Simulation summary

Within DFT (PBE), AlInO₃ (No. 160) is found to have a lowest optical phonon frequency at Γ (imaginary shown as negative) of 176.8 cm^-1.
Within rigid-ion Morse (force field), Ca₂CuFeO₄ (No. 123) (remark: doubtful: it relaxed to a cell whose proportions differ from the given one's by over 8%) is found to have a lowest optical phonon frequency at Γ (imaginary shown as negative) of -59.60 cm^-1.
PbZrO3 (P4mm) was studied in DFT (PBEsol), where its lowest optical phonon frequency at Γ (imaginary shown as negative) equals -60.31 cm^-1.
Within DFT (PBEsol), barium carbonate (BaCO₃) (No. 167) is found to have a lowest optical phonon frequency at Γ (imaginary shown as negative) of -66.71 cm^-1, a one-third of the trace of the high-frequency dielectric tensor of 2.729, an orientationally averaged refractive index in the long-wavelength limit of 1.652 and an extraordinary minus ordinary refractive index of -0.161. Experiment gives BaCO3 (witherite, Pnma) a refractive index of 1.6 (powder, pigment, direction-averaged) and a size of the birefringence of 0.148 (single crystal, at 589 nm).
Al₂As₄Ga₃Sb (No. 160) was studied in GFN1-xTB (tight binding), where its lowest optical phonon frequency at Γ (imaginary shown as negative) equals 25.30 cm^-1.
Within DFT (PBE), Mo₂Ta (No. 139) is found to have a lowest optical phonon frequency at Γ (imaginary shown as negative) of 161.9 cm^-1.
La2ScAlO6 (R-3) (on the lattice of La2LuAlO6) was studied in DFT (LDA), where its lowest optical phonon frequency at Γ (imaginary shown as negative) equals 40.03 cm^-1, its one-third of the trace of the high-frequency dielectric tensor equals 4.950, its orientationally averaged refractive index in the long-wavelength limit equals 2.225 and its extraordinary minus ordinary refractive index equals -0.081.
KNaH2 (P4/mmm) (+4.5% shear strain between [110] and [001]) was studied in DFT (LDA) (remark: doubtful), where its lowest optical phonon frequency at Γ (imaginary shown as negative) equals -34.03 cm^-1.
Mg₅S₃Se₂ (No. 160) was studied in DFT (PBE), where its lowest optical phonon frequency at Γ (imaginary shown as negative) equals 38.92 cm^-1.
FeMoNi₂ (No. 123) was studied in PET-OMat-S (machine-learned potential), where its lowest optical phonon frequency at Γ (imaginary shown as negative) equals 142.7 cm^-1.
Within DFT (PBEsol), cinnabar mercury(II) telluride (under biaxial strain of -2% in the (0001) plane) is found to have a lowest optical phonon frequency at Γ (imaginary shown as negative) of 35.60 cm^-1.
Within DFT (PBEsol), Bi₂O₆Sr (No. 162) (uniaxial [0001] strain of +3%) is found to have a lowest optical phonon frequency at Γ (imaginary shown as negative) of 81.14 cm^-1, a one-third of the trace of the high-frequency dielectric tensor of 4.376 and an orientationally averaged refractive index in the long-wavelength limit of 2.092.
Cu₇Pd (No. 25) was studied in PET-OMAD-S (machine-learned potential), where its lowest optical phonon frequency at Γ (imaginary shown as negative) equals 73.02 cm^-1.
Within DFT (PBEsol), fluorite thorium(IV) oxide (shear strain of +5.4% between the [001] and [110] directions) is found to have a lowest optical phonon frequency at Γ (imaginary shown as negative) of 262.9 cm^-1.
AlCu₂O₄Sc (No. 164) was studied in DFT (r2SCAN), where its lowest optical phonon frequency at Γ (imaginary shown as negative) equals 62.04 cm^-1.
Within SevenNet-l3i5 (machine-learned potential), AgBi₄Co (No. 14) is found to have a lowest optical phonon frequency at Γ (imaginary shown as negative) of 20.66 cm^-1.
Within DFT (PBEsol), AlGa₇Sb₈ (No. 115) is found to have a lowest optical phonon frequency at Γ (imaginary shown as negative) of 31.82 cm^-1.
Within SevenNet-l3i5 (machine-learned potential), IrKO₄Sc (No. 107) is found to have a lowest optical phonon frequency at Γ (imaginary shown as negative) of -203.9 cm^-1.
P₄Si₂Sr₃ (No. 15) (lattice fixed to that of Sr₃Si₂As₄) was studied in DFT (r2SCAN), where its lowest optical phonon frequency at Γ (imaginary shown as negative) equals 52.01 cm^-1.
Within PBE+D4, S (P3121) (+0.8% biaxial strain in the (11-20) plane) is found to have a lowest optical phonon frequency at Γ (imaginary shown as negative) of 144.3 cm^-1.
Within MACE-MPA-0 (machine-learned potential), Ge₅Sn (No. 189) is found to have a lowest optical phonon frequency at Γ (imaginary shown as negative) of 65.18 cm^-1.
Within DFT (PBEsol), a sheet of platinic oxide (PtO₂) (biaxial strain ε∥ = -1.6%) is found to have a lowest optical phonon frequency at Γ (imaginary shown as negative) of 509.0 cm^-1.
Li₃Pb (No. 225) (lattice fixed to that of Li₃Ge) was studied in DFT (PBEsol), where its lowest optical phonon frequency at Γ (imaginary shown as negative) equals 271.3 cm^-1.
rock-salt InN (Fm-3m) (-0.75% uniaxial strain along [001]) was studied in DFT (PBEsol), where its lowest optical phonon frequency at Γ (imaginary shown as negative) equals 265.6 cm^-1.